Simulation summary

Within PW91, PbSnGe2 (P-4m2) (-1.5% biaxial strain in the (110) plane) is found to have an energy relative to the unstrained cell of 2.745 meV/atom and a mean in-plane stress, positive in tension of -0.952 GPa.
SrB6 (strontium boride) (Pm-3m) (-2.4% uniaxial strain along [110]) was studied in r²SCAN, where its energy relative to the unstrained cell equals 5.098 meV/atom and its uniaxial stress, positive in tension equals -5.838 GPa.